{"formula": "WPt3Ni", "case": "(010) thin film, slab thickness of about 14 Å, indexed in the ordered cell, Pt atoms nearest the surface replaced with Au", "xc": "TASK", "WF [eV]": 5.0}
{"formula": "L12-ordered CrPt3", "case": "(311) surface plane, 7.0 Å thick", "xc": "vdW-DF-cx", "WF [eV]": 5.1}
{"formula": "Mg4Pt2GaSi", "sg": "P-6m2", "case": "(11-20) surface plane, 10.8 Å thick", "xc": "r2SCAN", "WF [eV]": 4.3}
{"formula": "Zr2V3Ir", "sg": "P63/mmc", "case": "(10-10) surface, 13.3 Å film", "xc": "r2SCAN+SOC", "WF [eV]": 3.6}
{"formula": "Sc3Ru2Ir", "sg": "P4/mmm", "case": "(110) surface plane, 9.0 Å thick", "xc": "r2SCAN-L", "WF [eV]": 4.1}
{"formula": "YRh2B2C", "sg": "I4/mmm", "case": "(100) surface plane, 3.7 Å thick", "xc": "r2SCAN+SOC", "WF [eV]": 4.1}
{"formula": "VZnGa2", "case": "(100) thin film, ≈9 Å thick, V → Ti substitution at the outermost V sites", "xc": "PBEsol", "WF [eV]": 4.4}
{"formula": "ordered Hf0.5Ti0.5VN2", "sg": "R3m", "case": "(11-20) surface plane, 6.0 Å thick", "xc": "r2SCAN+SOC", "WF [eV]": 3.4}
{"formula": "CaGe2", "case": "(11-20) film, about 10 Å thick, with Ba for the outermost Ca", "xc": "MS-PBEl", "WF [eV]": 2.3}
{"formula": "Zr2O", "sg": "P42/mnm", "case": "(001) surface plane, 9.8 Å thick", "xc": "vdW-DF3-opt2", "WF [eV]": 3.6}
{"formula": "MgMnZn6", "sg": "Amm2", "case": "(010) surface plane, 4.1 Å thick", "xc": "HSE06", "remark": "doubtful", "WF [eV]": 4.1}
{"formula": "Sn2S3Te", "case": "Nb substituting for Sn (next to 4 S and 2 Te) in a sheet, 1 in 12", "xc": "PBEsol", "WF [eV]": 5.3}
{"formula": "MnFe2Co", "sg": "P-6m2", "case": "(11-20) surface plane, 7.3 Å thick", "xc": "PBEsol", "remark": "doubtful", "WF [eV]": 4.2}
{"formula": "Mn3Co4Ga", "sg": "I4/mmm", "case": "(100) surface plane, 6.0 Å thick", "xc": "HSEsol", "WF [eV]": 4.4}
{"formula": "ordered Ba0.5Sr0.5ZnSn", "sg": "P-3m1", "case": "(11-20) surface plane, 6.9 Å thick", "xc": "r2SCAN", "WF [eV]": 3.6}
{"formula": "Ni4Si", "sg": "I4/m", "case": "(110) surface plane, 3.8 Å thick", "xc": "mBEEF", "WF [eV]": 4.7}